Calculated properties

compound & system & theory & remark & result \\
\hline
initially bare Ag(100), after adsorbing 3.0 Cl per nm² & 1.33 nm² cell & r2SCAN+rVV10 & - & pre-modification mean Bader charge of surface Ag that becomes bonded to 1 added Cl -0.02 e; average Bader charge on surface Ag atoms with 1 added Cl, after surface modification 0.13 e; ⟨d(Ag–Ag)⟩ of the intact back bonds before modification for surface Ag bonded to 1 of the added Cl atoms 2.870 Å; mean Ag–Ag back-bond length after modification, intact back bonds of surface Ag bonded to 1 added Cl 2.880 Å \\
C₂H₆* on γ-TiAl(110) with Al termination & - & r2SCAN+rVV10//rev-vdW-DF2 & the same calculation in rev-vdW-DF2 missed its lab check on binding energies; the slab's lower magnetic state isn't used & adsorption Gibbs free energy ΔG_ads(T, p) at T = 200 °C and p = 10 Pa, harmonic approximation 0.75 eV; adsorption Gibbs free energy ΔG_ads(T, p) at T = 300 °C and p = 10 Pa, harmonic approximation 0.94 eV; adsorption Gibbs free energy ΔG_ads(T, p) at T = 400 °C and p = 10 Pa, harmonic approximation 1.11 eV \\
conversion of surface-bound cyclo[C(CHCH₃)CCHCHCH] to cyclo[C(CHCH₂)CCHCHCH] by O adatoms, with OH* as co-product, on Ru(101̄5) & - & optB88-vdW//rev-vdW-DF2 & the same calculation in rev-vdW-DF2 missed its lab check & transition-state energy relative to the separately adsorbed reactants 1.02 eV \\
the (212) twin boundary in MnP-type NiSi & - & PBEsol + Landauer transport & the same calculation in r2SCAN missed its lab check on pure metals' clean boundaries & RA product 1.60 fΩ m²; mean electron reflectance 50.2 %; areal Landauer conductance 0.3138 ×10¹⁵ S/m² \\
elementary step SiClI₂* → SiI₂* + Cl* on the Ni-terminated (100) surface of δ-Ni₂Si (axes b < a < c) & - & RPBE//rev-vdW-DF2 & not checked against measurements; a bond is so stretched that an adsorbate may be little more than its pieces & energy change of the surface reaction, each species adsorbed on its own 0.04 eV \\
Pca2₁ ZrO₂ & epitaxially strained to the (111) plane of the polar phase at -3% biaxial strain, in its own lowest-energy orientation & HSE06 on r2SCAN+rVV10 geometries & not checked against measurements & calculated band gap E_g 5.6 eV \\
the reaction Al(N(CH3)2)F2* → Al(N(CH3)2)F* + F* on Al-terminated RuAl(100) & - & optB88-vdW//rev-vdW-DF2 & this method puts whole depositions too far uphill & energy change of the surface reaction, each species adsorbed on its own 0.68 eV \\
free-standing (101) slab of polar orthorhombic (Pca21) Hf₀.₅Zr₀.₅O₂ with 8 cation layers & P along c, Hf and Zr ordered on alternate planes, F substituted for 2 O per 37 Å² on each face, 2 F per O removed & r2SCAN+rVV10 & not checked against measurements; it may have no barrier to the lower form; only metastable & mean bond length of F bound to 1 cation (at the polarization's negative face) 1.89 Å; mean Bader charge of F bound to 1 cation (at the polarization's negative face) -0.67 e; mean bond distance from F to its 2 nearest-neighbor cations at the surface the polarization points away from 2.15 Å; average Bader charge of F bonded to 2 cations at the negative polar face -0.76 e; mean bond distance from O to its 3 nearest-neighbor cations at the surface the polarization points away from 2.06 Å; average Bader charge of O bonded to 3 cations at the negative polar face -1.30 e \\